Calculated properties

formula	case	theory	remark	⁶⁷Zn quadrupolar coupling constant C_Q [MHz]
amorphous InGaZnO4 of low density (4.75 g/cm³)	Zn atom (bonded to 4 O at 1.94 to 2.01 Å), defect-free, quenched sample 5	r2SCAN with semicore states	such values missed their lab check; a learned potential made the glass	-15.0